{"compound": "Cs2Li2Hg3S5", "space_group": "Cm, #8", "method": "r2SCAN+rVV10", "calculated band gap [eV]": 1.3}
{"compound": "NiCuSi", "space_group": "P-62m, #189", "method": "DFT (r2SCAN)", "V/N [Å3/atom]": 12}
{"compound": "(SF3)(BF4)", "space_group": "R3m", "method": "PBE+D3", "density ρ [g/cm3]": 2.12}
{"compound": "Pr3Ru3I", "space_group": "R-3m, #166", "method": "DFT (PBEsol)", "E_form [eV/atom]": -0.3}
{"compound": "CsNaThF6", "space_group": "F-43m, #216", "method": "hybrid DFT (HSE06)", "calculated min. direct gap [eV]": 8.95, "density ρ [g/cm3]": 4.27, "decomposition energy (negative if stable) [meV atom⁻¹]": 69}
{"compound": "CaNi3Mn4O12", "space_group": "R3", "method": "DFT (r2SCAN)", "V/N [Å3/atom]": 10}
{"compound": "HgZrF6", "space_group": "I4122", "method": "DFT (r2SCAN)", "density ρ [g/cm3]": 6.72, "cohesive energy per atom [eV/atom]": 4.53}
{"compound": "NaVMoCl6", "space_group": "P312", "method": "r2SCAN+U+rVV10", "density ρ [g/cm3]": 2.91, "decomposition energy (negative if stable) [meV atom⁻¹]": 35}
{"compound": "MnSnO4", "space_group": "I41md", "method": "r2SCAN+rVV10", "total magnetic moment per atom [μB per atom]": 0.0}
{"compound": "LaRh2Ga2", "space_group": "P4/nmm, #129", "method": "DFT (r2SCAN)", "calculated band gap [eV]": 0.0}
{"compound": "FeOsO4", "space_group": "I41md", "method": "hybrid DFT (HSE06)", "total magnetic moment per atom [μB per atom]": 0.0}
{"compound": "TaZn4", "space_group": "P4/mmm, #123", "system": "NSP calculation", "method": "DFT (r2SCAN)", "E_form [eV/atom]": -0.1}
{"compound": "YPd2Ga2", "space_group": "I4/mmm, #139", "method": "DFT (r2SCAN)", "total magnetic moment per atom [μB per atom]": 0.0}
{"compound": "nickel dioxide (NiO2)", "space_group": "R-3m, #166", "method": "r2SCAN+rVV10", "V/N [Å3/atom]": 10}
{"compound": "CsNiO2", "space_group": "Cmcm, #63", "method": "DFT (r2SCAN)", "total magnetic moment per atom [μB per atom]": 0.2}
{"compound": "NaCu3Te2", "space_group": "R-3m", "method": "HSE06+D3", "total magnetic moment per atom [μB per atom]": 0.0}
{"compound": "LaNi4Ga", "space_group": "Cmmm, #65", "method": "DFT (r2SCAN)", "density ρ [g/cm3]": 8.43, "cohesive energy per atom [eV/atom]": 4.64, "DOS at EF [per eV per atom]": 0.376}
{"compound": "TiNi2", "space_group": "I4/mmm, #139", "method": "DFT (r2SCAN)", "total magnetic moment per atom [μB per atom]": 0.0}
{"compound": "LiCuVF7", "space_group": "P-1, #2", "method": "r2SCAN+U", "density ρ [g/cm3]": 3.76, "decomposition energy (negative if stable) [meV atom⁻¹]": 26}
{"compound": "PSOF7", "space_group": "P1", "system": "no spin", "method": "r2SCAN+D4", "E_form [eV/atom]": -2.3}
{"compound": "U2Pd2Sn", "space_group": "P4/mbm, #127", "method": "DFT (r2SCAN)", "bulk modulus [GPa]": 96}
{"compound": "cesium trifluoride (CsF3)", "space_group": "I-42d, #122", "system": "NSP calculation", "method": "DFT (r2SCAN)", "E_form [eV/atom]": -1.5}
{"compound": "PtIBr", "space_group": "Cm, #8", "method": "r2SCAN+rVV10", "total magnetic moment per atom [μB per atom]": 0.0}
{"compound": "Li3Fe2O5", "space_group": "C2/m, #12", "method": "r2SCAN+U", "density ρ [g/cm3]": 4.02, "decomposition energy (negative if stable) [meV atom⁻¹]": 25}
{"compound": "MgIr3B", "space_group": "Pm-3m, #221", "method": "DFT (r2SCAN)", "total magnetic moment per atom [μB per atom]": 0.0}
{"compound": "CdAl4Sb4S", "space_group": "R3m, #160", "method": "hybrid DFT (HSE06)", "calculated min. direct gap [eV]": 1.35}
{"compound": "CaO6H11Cl", "space_group": "P1, #1", "method": "the learned potential PET-MAD, at its own relaxed structure and not DFT's", "equilibrium volume predicted by a machine-learned interatomic potential [Å3/atom]": 10.23, "E_f (MLIP energies, MLIP-relaxed geometries) [eV/atom]": -1.300, "energy relative to competing phases from a machine-learning potential at its own optimized geometries [meV atom⁻¹]": 22}
{"compound": "1T-Lu2CCl2", "space_group": "P-3m1, #164", "method": "r2SCAN+rVV10", "bulk modulus [GPa]": 46}
{"compound": "BPS3", "space_group": "P213, #198", "method": "DFT (r2SCAN)", "V/N [Å3/atom]": 32}
{"compound": "Na3GaP2", "space_group": "I-42d, #122", "method": "DFT (r2SCAN)", "V/N [Å3/atom]": 21}
{"compound": "tetragonal potassium manganese fluoride", "space_group": "I4/mcm, #140", "method": "hybrid DFT (HSE06)", "calculated min. direct gap [eV]": 5.31}
{"compound": "AlB12C2", "space_group": "Cm, #8", "method": "DFT (r2SCAN)", "total magnetic moment per atom [μB per atom]": 0.0}